the reaction Ir(cod)(Cp)* + O* → Ir(cod)* + cyclo[CH(O)CHCHCHCH]* on Ir(211) (cod: 1,5-cyclooctadiene) was studied in r²SCAN+rVV10//rev-vdW-DF2 (remark: the same calculation in rev-vdW-DF2 missed its lab check; an adsorbate's ring lies on the surface, and has nearly left its metal; the saddle is only one stage's, and another may be higher; the barrier may be far too high, as the path may not begin at the reactant's lowest pose; DFT didn't follow the whole path), where its energy barrier measured from the isolated adsorbed reactants equals 2.86 eV. Within optB88-vdW//rev-vdW-DF2, the reaction acac* + N2H4* → Hacac* + NH2NH* on Rh(100) (Hacac: acetylacetone (enol), acac: acetylacetonate) (remark: the same calculation in rev-vdW-DF2 missed its lab check; a lower minimum lies just before the saddle) is found to have an energy barrier measured from the isolated adsorbed reactants of 0.39 eV. Within r²SCAN+rVV10//rev-vdW-DF2, the reaction AlI3* + CuCl* → AlClI3* + Cu* on Al/Cu-terminated η2-CuAl(001) (axes b < c < a) (remark: the same calculation in rev-vdW-DF2 missed its lab check; the barrier may be too low, as DFT didn't follow the whole path; the top lies below the separated reactants or products) is found to have an energy barrier measured from the isolated adsorbed reactants of 0.31 eV. Within rev-vdW-DF2, the reaction Mo(CH2CHCH2)Cp(CO)2* + O* → Mo(CH2CCH2)Cp(CO)2* + OH* on Mo(111) (remark: this method missed its lab check) is found to have an energy barrier measured from the isolated adsorbed reactants of 1.49 eV. Within RPBE//rev-vdW-DF2, the reaction ZrBr* + H* → Zr* + HBr* on Al-terminated D023-ZrAl3(110) (remark: a lower minimum lies just before the saddle; the top lies below the separated reactants or products) is found to have an energy barrier measured from the isolated adsorbed reactants of 2.55 eV. Within rev-vdW-DF2, the reaction Al(CH3CH(CH2)CH3)2* + CuCl* → Al(CH3CH(CH2)CH3)2Cl* + Cu* on Al/Cu-terminated θ-CuAl2(101) (remark: this method missed its lab check; the saddle is only one stage's, and another may be higher; DFT didn't follow the whole path) is found to have an energy barrier measured from the isolated adsorbed reactants of 0.02 eV. Within optB88-vdW//rev-vdW-DF2, the reaction Ni(Me-amd)2* + H* → Ni(Me-amd)* + HMe-amd* on Al/Ni-terminated NiAl(110) precovered with 11.0 H per nm² (1.64 nm² cell, HMe-amd: N,N'-dimethylacetamidine, Me-amd: N,N'-dimethylacetamidinate) (remark: the same calculation in rev-vdW-DF2 missed its lab check on clean surfaces' barriers; the barrier may be far too high, as the path may not begin at the reactant's lowest pose; the surface itself rearranges; the layer rearranges into a higher form than its reference, and a lower one may exist; the path's real top is probably higher; the barrier may be too low, as DFT didn't follow the whole path; a lower path may have been missed; only an estimate, as no saddle converged) is found to have an energy barrier measured from the isolated adsorbed reactants of 2.38 eV. Within RPBE//rev-vdW-DF2, the reaction Ru(Me-amd)2(CO)2* + O* → Ru(Me-amd)2(CO)* + CO2* on Ru(0001) precovered with 5.0 O per nm² (1.59 nm² cell, Me-amd: N,N'-dimethylacetamidinate) (remark: the barrier may be far too high, as the path may not begin at the reactant's lowest pose; a lower path, on which other bonds change too, may exist; the barrier may be too low, as DFT didn't follow the whole path; DFT didn't follow the whole path) is found to have an energy barrier measured from the isolated adsorbed reactants of 2.06 eV. the reaction H2O* + I* → HI* + OH* on Mo/Si-terminated tetragonal MoSi2(110) was studied in RPBE//rev-vdW-DF2, where its energy barrier measured from the isolated adsorbed reactants equals 1.05 eV. Within optB88-vdW//rev-vdW-DF2, Al(CH3)* + H* → Al* + CH4* on the Pt(111) surface (remark: the same calculation in rev-vdW-DF2 missed its lab check) is found to have an energy barrier measured from the isolated adsorbed reactants of 1.50 eV. the reaction Ti(N(CH3)2)3(Cp)* + H* → Ti(N(CH3)2)3* + CpH* on Si/Ti-terminated C54-TiSi2(131) (axes a < b < c) was studied in r²SCAN+rVV10//rev-vdW-DF2 (remark: the same calculation in rev-vdW-DF2 missed its lab check; an adsorbate's ring lies on the surface, and has nearly left its metal; only an estimate, as no saddle converged), where its energy barrier measured from the isolated adsorbed reactants equals 0.35 eV. the reaction Ti(CH3)2Cp2* + H* → Ti(CH3)Cp2* + CH4* on Si/Ti-terminated Ti5Si3(0001) was studied in r²SCAN+rVV10//rev-vdW-DF2 (remark: the same calculation in rev-vdW-DF2 missed its lab check; run without spin, with rev-vdW-DF2's change with spin added; the program warned about an electronic state), where its energy barrier measured from the isolated adsorbed reactants equals 2.53 eV. Within rev-vdW-DF2, NH3* + O* → NH2* + OH* on HfN(100) (Hf/N termination) (remark: this method missed its lab check; a lower minimum lies just before the saddle; the top lies below the separated reactants or products) is found to have an energy barrier measured from the isolated adsorbed reactants of -0.45 eV. HfCl4* + SiH3* → HfCl3* + SiH3Cl* over Si-terminated HfSi(210), with the axes ordered b < c < a was studied in RPBE//rev-vdW-DF2, where its energy barrier measured from the isolated adsorbed reactants equals 1.02 eV. Within rev-vdW-DF2, adsorbed SiH4 + adsorbed Br → adsorbed SiH3 + adsorbed HBr on Si-terminated Mo5Si3(110) (remark: this method missed its lab check) is found to have an energy barrier measured from the isolated adsorbed reactants of 1.83 eV. Within rev-vdW-DF2, the step in which adsorbed RuCl4 and adsorbed AlCl2 react to give adsorbed AlCl3 and adsorbed RuCl3 on Al/Ru-terminated RuAl(110) (remark: this method missed its lab check; close to its periodic image, so may depend on the cell's size; the saddle is only one stage's, and another may be higher; DFT didn't follow the whole path) is found to have an energy barrier measured from the isolated adsorbed reactants of 0.80 eV.